Calculated properties

Task: estimate the r2SCAN result for NiPrGe in Pnma.
Answer: bulk modulus 71 GPa

Task: estimate the r²SCAN+rVV10 result for PdNa₂S₂ in Cmc2₁.
Answer: magnetic moment 0.00 μB per atom

Q: What does r2SCAN give for tetragonal LuLF?
A: The modulus of rigidity is 36 GPa and the Young's modulus E is 95 GPa.

Q: What does r2SCAN give for PtBi₈Si₇O₂₈ in P1?
A: The density is 6.84 g/cm^3, the formation energy with respect to competing phases is 96 meV/atom and the E_coh per atom is 5.13 eV/atom.

Task: estimate the r2SCAN result for ordered Sn₀.₅Ge₀.₅O₂ in Cmmm.
Answer: elongation of the Wulff polyhedron 1.17, equilibrium crystal shape (ECS) flatness 1.03, percentage area of the main crystallographic form in the equilibrium habit 19 %, Wulff-averaged surface energy 1.416 J/m2, formation energy of a 5 nm nanoparticle -1.675 eV/atom and Wadell sphericity of the Wulff polyhedron 0.96

Task: estimate the r²SCAN+rVV10 result for Bi₂Pb₂Se₅ in P3̄m1.
Answer: magnetic moment 0.00 μB per atom

Q: What does r2SCAN give for fluorite-type nickel disilicide?
A: The rms group velocity of electrons at the Fermi energy is 7.34 10⁵ m/s, the a-axis plasma frequency is 5.46 eV, the unscreened plasma frequency along b is 5.46 eV and the ħω_p,c is 5.46 eV.

Task: estimate the r2SCAN result for Ni₁₇Ca₅Ge₈ in Amm2.
Answer: rms group velocity of electrons at the Fermi energy 2.48 10⁵ m/s, a-axis plasma frequency 3.23 eV, unscreened plasma frequency along b 2.27 eV and ħω_p,c 1.50 eV

Task: estimate the r²SCAN+rVV10 result for AuPrTe₂ in Pbcm.
Answer: volume 28.7 A^3/atom

Task: estimate the r2SCAN result for Al₂Fe₃Tc in Cmmm.
Answer: largest atom-resolved magnetic moment 2.91 Bohr magnetons, volume magnetization μ_0M 0.00 T, modulus of the electron spin polarization P(E_F) 0.00 % and min(E_non-FM) − E_FM -21 meV per magnetic atom

Q: What does r2SCAN give for aluminum at an interstitial site in V₂Ta₂C₃ in C2/m?
A: The binding energy E_b of one inserted Al atom is -4.16 eV, the voltage for inserting one aluminum atom is -1.39 V, the lattice volume expansion due to a single aluminum interstitial is 16.1 Å³ and the change in the cell's net magnetic moment due to a single aluminum interstitial is 0.00 Bohr magnetons.

Q: What does r²SCAN+rVV10 give for SnHf₃(100) in I4/mmm?
A: The vacuum work function is 4.10 eV.

Task: estimate the r²SCAN+rVV10 result for Pd₃S in Cmcm.
Answer: density 9.43 g/cm^3, formation energy with respect to competing phases 2 meV/atom, E_coh per atom 4.37 eV/atom and Fermi-level density of states 0.25 per eV per atom
In the lab, Pd3S (orthorhombic high-temperature phase, Ama2) shows a density of 9.58 g/cm³ (quenched, direct density measurement).

Task: estimate the r2SCAN result for Al₄CoEr₂Ge₂ in I4/mmm.
Answer: formation energy per atom -0.68 eV/atom

Q: What does r²SCAN+rVV10 give for Ga2Sn2O7 in P21/c?
A: The magnetic moment is 0.00 μB per atom.

Q: What does HSE06+D3 give for ordered CdTe₀.₇₅Se₀.₂₅ in P4̄3m?
A: The calculated bandgap energy is 1.53 eV.

Q: What does HSE06 give for CaTa2O6 in Pnma?
A: The smallest HSE06 direct gap between the first and second conduction bands near the band edge (up to 5 eV) is 0.10 eV.

Task: estimate the r2SCAN result for SnTiO₄ in Cmmm.
Answer: elongation of the Wulff polyhedron 1.16, equilibrium crystal shape (ECS) flatness 1.21, percentage area of the main crystallographic form in the equilibrium habit 37 %, Wulff-averaged surface energy 1.29 J/m2, formation energy of a 5 nm nanoparticle -2.455 eV/atom and Wadell sphericity of the Wulff polyhedron 0.925

Task: estimate the r²SCAN+rVV10 result for Zr₂PSe₂ in R3̄m.
Answer: modulus of rigidity 32 GPa and Young's modulus E 79 GPa

Task: estimate the r²SCAN+rVV10 result for TaZn₇Hg₂₄Se₃₂ in I4̄2m.
Answer: bulk modulus 51 GPa

Q: What does G0W0 with spin-orbit coupling give for BaV₂O₆ (barium metavanadate) in C222?
A: The calculated bandgap energy is 5.09 eV.

Q: What does r2SCAN give for the (301) surface of La4Ir6O19 in I23?
A: The surface energy is 1.44 J/m2.

Q: What does HSE06 give for NaTbO2 in I41/amd (remark: 4f levels left out)?
A: The calculated bandgap energy is 5.67 eV.

Task: estimate the r²SCAN+rVV10 result for Al₅Se₈ in F4̄3m.
Answer: bulk modulus 61 GPa

Task: estimate the r2SCAN result for Ni₁₆Mg₆As₇ in Fm3̄m.
Answer: density 7.16 g/cm^3, E_coh per atom 3.96 eV/atom and Fermi-level density of states 0.423 per eV per atom

Task: estimate the r²SCAN+U result for VCaO₂ in R3̄m.
Answer: largest atom-resolved magnetic moment 2.20 Bohr magnetons, volume magnetization μ_0M 0.00 T and min(E_non-FM) − E_FM -129 meV per magnetic atom

Task: estimate the r²SCAN+rVV10 result for Zn₂SrAs₂ in Pnma.
Answer: magnetic moment 0.00 μB per atom

Q: What does the study of a defect in HSE06 (with r²SCAN+rVV10's lattice and size correction) give for a tantalum dopant on a strontium site in Sr₂SBr₂ in P3̄m1?
A: The donor ionisation energy E_C − E_D calculated with HSE06 is 1.66 eV and the deepest defect transition level measured from the nearer of the VBM and CBM (HSE06) is 2.08 eV.

Q: What does r²SCAN+rVV10 give for the (100) surface of Na2Sn2Se3 in I213?
A: The surface energy is 0.47 J/m2.

Task: estimate the G0W0 with spin-orbit coupling result for ordered Mg₀.₂₅Cd₀.₅Zn₀.₂₅Te in I4̄.
Answer: calculated bandgap energy 2.25 eV

Q: What does r2SCAN give for hydrogen at an interstitial site in PbPdY in P6̄2m?
A: The binding energy E_b of one inserted H atom is 0.61 eV, the lattice volume expansion due to a single hydrogen interstitial is 1.7 Å³ and the change in the cell's net magnetic moment due to a single hydrogen interstitial is 0.00 Bohr magnetons.

Task: estimate the r2SCAN result for In₃Pt₂Ba in P6/mmm.
Answer: density 10.00 g/cm^3, formation energy with respect to competing phases 126 meV/atom, E_coh per atom 4.07 eV/atom and Fermi-level density of states 0.62 per eV per atom